Calculated properties

| formula | theory | remark | result |
|---|---|---|---|
| Im-3m Ta(110) on Pnma SrHfO3(010), fit 3 | r2SCAN+rVV10 | this method failed a lab check: work of separation | work of separation 1.93 J/m2 |
| yttrium dodecaboride (110) (Fm-3m)/vanadium aluminum carbide (0001) (P63/mmc), fit 2 | r2SCAN+rVV10 | - | work of separation 5.17 J/m2; shortest interatomic distance across the interface 1.98 angstrom; work function of YB12 minus that of V2AlC 0.421 eV |
| TiRu(110) (Pm-3m)/diiridium phosphide (110) (Fm-3m) | r2SCAN+rVV10 | - | work of separation 4.80 J/m2; shortest interatomic distance across the interface 2.44 angstrom; work function of TiRu minus that of Ir2P -0.683 eV |
| indium(101)/anatase-structured titanium dioxide (101) stack | r2SCAN+rVV10 | this method failed a lab check: a work of adhesion's change between two substrates | work of separation 0.550 J/m2; min(W_sep, 2γ_metal) 0.545 J/m2; angle of contact 86.9 degrees |
| NaErS2(0001) (R-3m)/lanthanum oxyorthosilicate (100) (P21/c) | r2SCAN+rVV10 | - | work of separation 1.25 J/m2; shortest interatomic distance across the interface 2.36 angstrom; interface dipole potential step ΔV -0.622 eV |
| strontium metaantimonate (10-12) (P-31m)/tantalum(V) nitride (110) (Cmcm) | r2SCAN+rVV10 | - | work of separation 1.58 J/m2; shortest interatomic distance across the interface 2.09 angstrom; interface dipole potential step ΔV 0.530 eV |
| hafnium dihydride (101) (I4/mmm)/germanium telluride (100) (Fm-3m) | r2SCAN+rVV10 | this method failed a lab check: work of separation | work of separation 1.49 J/m2 |
| P-421m BaTe3(100) on R-3m Ba3Nb2O8(01-12) | r2SCAN+rVV10 | - | work of separation 0.702 J/m2; shortest interatomic distance across the interface 2.50 angstrom; interface dipole potential step ΔV 0.809 eV |
| aluminum(100) (Fm-3m)/calcium cyanamide (01-12) (R-3m) | r2SCAN+rVV10 | this method failed a lab check: work of separation | work of separation 0.499 J/m2 |
| Nb2AlC(0001) (P63/mmc)/lithium fluoride (100) (Fm-3m), fit 2 | r2SCAN+rVV10 | this method failed a lab check: work of separation | work of separation 0.568 J/m2 |
| Sr3Ti2O7(001) (I4/mmm)/InGaP2(100) (P-4m2) [zincblende (110)] | r2SCAN+rVV10 | - | work of separation 0.779 J/m2; shortest interatomic distance across the interface 2.16 angstrom; interface dipole potential step ΔV -2.44 eV |
| Pt2Ge(10-11) (P-62m)/hafnium oxide (11-1) (P21/c) | r2SCAN+rVV10 | this method failed a lab check: work of separation | work of separation 1.34 J/m2 |
| lead fluorobromide (001) (P4/nmm)/gallium arsenide (110) (F-43m) | r2SCAN+rVV10 | - | work of separation 0.176 J/m2; shortest interatomic distance across the interface 3.58 angstrom; interface dipole potential step ΔV -0.0110 eV |
| cadmium selenide (110) (F-43m)/cadmium tin phosphide (101) (I-42d) | r2SCAN+rVV10 | - | work of separation 0.726 J/m2; shortest interatomic distance across the interface 2.51 angstrom; interface dipole potential step ΔV 0.498 eV |
| Ni3Sn4(100) (C2/m)/molybdenum mononitride (10-11) (P63mc) | r2SCAN+rVV10 | - | work of separation 2.54 J/m2; shortest interatomic distance across the interface 1.82 angstrom; work function of Ni3Sn4 minus that of MoN 0.590 eV |
| rhodium(001)/strontium oxide (110) stack | r2SCAN+rVV10 | this method failed a lab check: a work of adhesion's change between two substrates | work of separation 1.74 J/m2; min(W_sep, 2γ_metal) 1.74 J/m2; angle of contact 116 degrees |